Computed values

Q: What does GGA-PBEsol give for Zn4SeO3 in P-43m?
A: The highest zone-centre vibration of the computed cell is 437.4 cm⁻¹ and the energy of mixing from ZnSe and ZnO in the F-43m structure is 131.1 meV/atom.

Task: estimate the GGA-PBEsol result for ordered ZnTe0.25S0.75 in P-43m.
Answer: highest zone-centre vibration of the computed cell 290.6 cm⁻¹ and energy of mixing from ZnTe and ZnS in the F-43m structure 51.61 meV/atom

Task: estimate the PET-OMAD-S (machine-learned potential) result for Ba4Cl5F3 in P-43m.
Answer: highest zone-centre vibration of the computed cell 214.1 cm⁻¹

Task: estimate the GGA-PBEsol result for AlBP2 in P-4m2.
Answer: highest zone-centre vibration of the computed cell 665.8 cm⁻¹